DFT results

compound, symmetry, case, functional, remark, result
"bare NiSi(010), in the setting Pnma, whose b is the shortest axis", -, "surface Ni atom (bonded to 4 Si, and to I and Ti of the adsorbate; 0.2 Å above the adsorbate-free surface's top heavy atom) beside reacted TiI4 (split into I2Ti (on Ni and Si), I (on Si) and I (on Ni)), coverage 0.89 per nm²", RPBE ΔSCF on r²SCAN+rVV10 geometries, "its lab check passed, but had no case like this; the thin slab distorts; the surface is metastable, as it has a lower form; its calibration, in a metal, may not carry over; other products may be lower", BE(Ni 2p3/2) relative to the Fermi edge with single-line experimental calibration 852.97 eV
elemental silicon-I, -, "Pt-Te pair (Pt(Si)–Te(Si)), charge +2, atom: Te with 3 Si at 2.57 to 2.59 Å and 1 Pt at 2.59 Å, part of the defect", PBEsol ΔSCF on r²SCAN geometries, "such values missed their lab check, which had only other elements; one k-point can split like atoms by about 0.3 eV", Te 3d BE shift referenced to the tellurium-on-silicon defect with charge +2 -0.49 eV
the aqueous cleavage of the Zr-O bond of Zr(OSiH3)2(OH)-OSiH3 (a cluster model of a silicate of Zr) by H3PO4, -, "3 further explicit waters, etchant at 1 mol/L, a path on which the metal first binds the new group", ωB97M-V/SMD//B3LYP-D4, "this method missed its lab check; includes the metal's uptake of water; the metal may hold too few waters; forms with a further bridge, which can be much lower, were left out", ΔE_elec of the product complex vs. separated reactants -129.6 kJ mol⁻¹
InGaZnO4 (indium gallium zinc oxide), -, "O primary knock-on atom (PKA), layered, Ga/Zn-ordered structure, axes b < a < c, bonded to 3 In and 1 Zn, 182-atom cell at 0 K, kicked along [-0.12 -1 0.98], 48° from pointing at a bonded neighbour, on a line that passes 0.6 Å from the Ga atom 4.5 Å ahead, one trajectory after a recoil of 15.7 eV", r²SCAN molecular dynamics, "may be off, as a trajectory didn't conserve energy well", E_pot(t = 314.39 fs) − E_pot(perfect crystal) 9.11 eV; E_pot(t = 468.13 fs) − E_pot(perfect crystal) 8.52 eV
gas-phase protolysis Nb((CH3)3CN)(N(CH3)2)3 + H2O2 → Nb((CH3)3CN)(N(CH3)2)2(OOH) + HN(CH3)2, -, -, ωB97X-D3(BJ), -, "d(Nb–O) of the new bond in the first product 2.00 Å; Nb-O Mayer BO (bond formed, product 1) 0.98; first product's Hirshfeld charge on niobium 0.78 e; H–N internuclear separation for the new bond in the second-listed product 1.01 Å; Mayer bond order of the new H-N bond in the second product 0.98"
vacuum-separated Hf0.5Zr0.5O2 (100) slab containing 6 cation planes and constructed from the non-centrosymmetric orthorhombic structure (space group Pca2_1), -, "c-axis polar, Hf and Zr planes alternating, 1×2 supercell, no adsorbates, 1 Zn replacing Hf plus 1 O vacancy per 51 Å² cell, dopants in the mid-film layers", r²SCAN+rVV10, not checked against measurements; the doped film is only metastable, avg. effective CN of Zn 3.7; mean Zn bond distance 1.947 Å; average Bader charge on the zinc atoms 1.32 e; separation of the closest Zn–V_O pair 2.38 Å; average change in host bond vectors far from the dopant sites 0.13 Å
the reaction cyclo[C(CHCH2)CHCHCHCH]* → cyclo[C(CCH2)CHCHCHCH]* + H* on Ru/Si-terminated CsCl-type RuSi(110) precovered with 14.4 Si per nm², -, 0.97 nm² cell, optB88-vdW//rev-vdW-DF2, "the same calculation in rev-vdW-DF2 missed its lab check on clean surfaces' barriers; the barrier may be too high, as the path starts above the reactants' lowest state; the surface itself rearranges; the layer rearranges into a higher form than its reference, and a lower one may exist", "transition-state energy relative to that on the clean surface, both referenced to the gas phase 0.33 eV"
the transition state of the gas-phase protolysis Rh(MeCp)(chd) + CH3SH → Rh(CH3S)(chd) + MeCpH, -, "singlet path; MeCpH: 1-methylcyclopentadiene, chd: 1,3-cyclohexadiene", ωB97X-D3(BJ), -, r(H–C) for the bond being formed 1.36 Å; Mayer's bond order for the nascent hydrogen-carbon bond 0.46
rutile stannic oxide, #136, "Nb-vacancy pair (Nb(Sn)–V(Sn)), charge -2, spin 1/2, about C1 symmetry, nucleus: Sn with 6 O at 1.93 to 2.12 Å, 2.1 Å from the atom with the most spin", HSE06, the isotropic part lacks core polarization, isotropic ¹¹⁹Sn hyperfine coupling constant A_iso 153 MHz; axial component b of the tin-119 hyperfine tensor (A∥ = A_iso + 2b) 6.04 MHz
"single F atom on free-standing 1H-MoS2 (monolayer), O_S substitutional defect on the upper face", -, -, r²SCAN+rVV10, r2SCAN+rVV10 missed the one such barrier measured, "energy at the highest point of the path through the sheet, relative to an adatom on the pristine sheet 3.12 eV"
sapphire (aluminium oxide), -, "Mg-Y pair (Mg(Al)–Y(Al)), charge +1, spin 1, about C1 symmetry, nucleus: O with 4 Al at 1.88 to 2.05 Å, 2.44 Å from the atom with the most spin", HSE06, -, p-projected spin magnetization within the atom's PAW sphere 0.151 electrons
hexagonal TaN (tantalum mononitride), #189, "vacancy-assisted Zn migration, at a Ta lattice site with a paired Ta vacancy, rich limits bounded by the pure elements or by spontaneously forming vacancies, no competing compounds included", r²SCAN, this method missed its lab check; may not be converged with the cell's size; diffusion in real samples may be far faster, activation energy for diffusion including vacancy formation in the tantalum-rich limit 6.85 eV; activation energy for diffusion including vacancy formation in the nitrogen-rich limit 4.15 eV
amorphous indium gallium zinc oxide with an atomic ratio of In:Ga:Zn = 1:1:4, -, "O atom (neighbours Zn at 1.89 Å (which has 3 O), Zn at 1.99 Å (4 O), In at 2.22 Å (4 O), In at 2.35 Å (6 O); 2.11 Å from the defect) at an O vacancy with one H 3.6 Å away (charge 0; as H on metal; the missing O was bonded to 2 In and 2 Zn; the metals nearest to the vacant site are In at 1.9 Å, In at 2.2 Å, Zn at 2.3 Å, Zn at 2.5 Å and In at 3.5 Å)", r²SCAN, not checked against measurements; a learned potential made the glass; it may ionize in a larger cell; this form is never the stable one in HSE06, ¹⁷O Fermi contact term -40.7 MHz; principal ¹⁷O hyperfine coupling constant of smallest magnitude -28.7 MHz; oxygen-17 principal hyperfine parameter A of intermediate magnitude -28.8 MHz; principal value of A(¹⁷O) with the largest magnitude -64.6 MHz
HCHO/Rh(111) with 1.9 acac nm⁻² preadsorbed, -, "1.57 nm² cell, acac: acetylacetonate", RPBE//rev-vdW-DF2, the same calculation in rev-vdW-DF2 missed its lab check on clean surfaces, energy of adsorption (negative = exothermic) -0.21 eV
"silicon nitride wet-etch step in which water, aided by H3PO4, cleaves the Si-N bond of the model cluster Si(NHSiH3)2F-NHSiH3 in aqueous solution", -, "3 extra explicit H2O, [etchant] = 1 M, associative pathway", ωB97M-V/C-PCM//B3LYP-D4, this method missed its lab check, "ΔG of the seventh saddle point relative to separated reactants, breaking of the Si-N bond, 25 °C 48.4 kJ mol⁻¹"
reaction WCl5* → WCl4* + Cl* on Si-terminated tetragonal WSi2(112) precovered with 4.8 CH3 per nm², -, surface cell area 1.24 nm², harmonic transition-state theory on r²SCAN+rVV10//rev-vdW-DF2, "the same calculation in rev-vdW-DF2 missed its lab check on clean surfaces' barriers; the surface itself rearranges; the layer rearranges into a higher form than its reference, and a lower one may exist; getting through the layer probably has a higher barrier; may be too fast, as any rise to the separated fragments isn't counted", "log10 of the probability of reaction per impinging gas molecule at 300 °C, provided the layer does not block it -8.0"